Simulation summary

Calculations on a neutral Ba_i center in Ba3In2O5Se (P4/mmm) (33-atom cell, chemical potentials of the pure elements) with DFT-PBEsol (remark: doubtful) yield a defect formation energy of 3.58 eV.
With optPBE-vdW, we obtain for the La3AuAg3(100) surface (Imm2) (7.4 Å thin film) a density of electronic states g(E) within roughly 0.2 eV on either side of the Fermi level of 0.991 states/eV per atom.
Calculations on the (110) face of SrWO4 (strontium tungstate) (Cmc21) (3.7 Å thin film) with hybrid DFT (HSE06) yield an ionization potential of 7.54 eV.
With DFT (r2SCAN), we obtain for the MoPt5(010) surface (Cmmm) (11.8 Å thin film) a mean nearest-neighbour (NN) spacing of 2.709 Å, a slab thickness between the outermost nuclei of 9.664 Å and a minimum interatomic distance of 2.687 Å.